First-principles data

With DFT-r2SCAN, we obtain for TaOs3 (space group Pm-3m) a bulk modulus of 358 GPa. With DFT-r2SCAN, we obtain for Be3B2O6 (space group P31m) a bulk modulus of 215 GPa.